Q: What does HSE06+D3(BJ) give for Ta₂SnVS₈ (Pmm2) (remark: doubtful)?
A: The net moment is 0.13 μB/atom.